Calculated properties

crystal; case; functional; remark; energy difference between interstitial N and the most stable state of N there [eV]
N diffusion along the coincidence interface of Ru(0001) with N-terminated TiN(111); 16:13 surface unit cells, twist angle 13.9°, in-plane strain in TiN of 0.3% and 0.3%; RPBE; "the same calculation in r2SCAN missed its lab check; an idealized interface; some host atoms leave their sites in the lowest form"; 0.00